[SevenNet-l3i5 (machine-learned potential)] Rh5Pt4 (I4/mmm), +1.5% uniaxial strain along [110]: V/N = 14.9 Å3/atom
[DFT-PBEsol] Ga4AsBi3 (No. 215): V/N = 29.3 Å3/atom
[r2SCAN+SOC] Sc5HfN5 (C2/m): electronic density of states near the Fermi level (within about 0.4 eV) = 0.279 states/eV per atom
[DFT-r2SCAN] W2MnPd9 (No. 123): C13 = 160.4 GPa, C33 = 273.8 GPa, C44 = 105.5 GPa, largest local magnetic moment (spin contribution) = 4.399 μ_B, ν_H = 0.317, speed of sound (longitudinal, polycrystalline) = 4.963 km s⁻¹
[DFT-r2SCAN] CaPb2Te3 (Immm): hole effective mass (harmonic mean over directions) = 0.183 mₑ
[SevenNet-l3i5 (machine-learned potential)] SrNbPSe2 (P4/mmm): ΔE_f = -0.92 eV atom⁻¹
[r2SCAN+D4] In4Ga2Te3Se3 (No. 156): V/N = 31.1 Å3/atom
[MACE-MPA-0 (machine-learned potential)] La4Bi3Te (No. 13), -1% (100) biaxial strain: V/N = 36.1 Å3/atom
[rev-vdW-DF2] W3MoSe6Te2 (No. 25): V/N = 21.9 Å3/atom
[B1WC] C12H18Cd2Cl4N6S2 (No. 2): calculated band gap = 4.34 eV
[SCAN] K2SI3Br3 (No. 42): V/N = 34.7 Å3/atom
[BEEF-vdW] SrHg2Ga2 (No. 129), -1% (110) biaxial strain (remark: doubtful): electronic density of states near the Fermi level (within about 0.2 eV) = 0.353 states/eV per atom
[DFT (LDA)] MnBiAsO5 (No. 2): calculated smallest direct gap = 1.536 eV
[DFT-HSE06] Ag2NiAu (No. 123), under 6 GPa pressure: V/N = 15.1 Å3/atom
[r2SCAN+D3(BJ)] V3Se2Te4 (No. 156), spin polarization neglected: lattice constant a = 3.477 Å, c-axis length = 20.44 Å, mass density = 6.372 g/cm³, average nearest-neighbor distance ⟨d_NN⟩ = 2.616 Å
[DFT-r2SCAN] Sc2HfNiCu2Al3 (No. 8): electronic density of states near the Fermi level (within about 0.4 eV) = 0.456 states/eV per atom, configurational energy (Amm2 ordering taken as zero) = -3.959 meV/atom